Q: What does DFT-PBE give for the CdZnO2 (010) surface (#8) (6.8 Å film)?
A: The mean distance to the nearest neighbour is 1.991 Å, the distance between the film's outermost nuclei is 5.411 Å and the shortest distance between two atoms is 1.876 Å.

Task: estimate the DFT-PBE result for a neutral H interstitial in CdZnSSe (P3m1) (36-atom cell, from the pure elements) (remark: doubtful: it includes the strain energy of another functional's geometry).
Answer: formation energy 2.0 eV

Task: estimate the DFT (r2SCAN) result for a neutral C vacancy (site 2 of 3) in Si7C3Ge4 (R3m) (42-atom cell) (remark: doubtful).
Answer: density of states within about 0.4 eV of the Fermi level 0.239 states/eV per atom

Q: What does DFT-PBEsol give for the ZrSiN2F2 (010) surface (#43) (9.8 Å film)?
A: The ionization potential is 6.2 eV.

Task: estimate the DFT-PBE result for W2MoSiGe5 (#5).
Answer: density 10.41 g/cm³, mean distance to the nearest neighbour 2.630 Å, lattice constant a 4.805 Å, lattice constant b 8.361 Å, lattice constant c 6.785 Å and β of the conventional cell 90.26 °

Task: estimate the DFT-PBEsol result for the (100) surface of MgGeO3 (magnesium metagermanate) (#12) (11.6 Å film).
Answer: ionization potential 6.9 eV

In the lab, bulk RbBr (NaCl structure, Fm-3m) shows a band gap of 7.51 eV.
Q: What does DFT-PBEsol give for the rock-salt rubidium bromide (110) surface (12.1 Å film)?
A: The calculated band gap is 3.8 eV.

Q: What does DFT (LDA) give for Ta3NbO10 (#8)?
A: The formation energy is -3.3 eV per atom.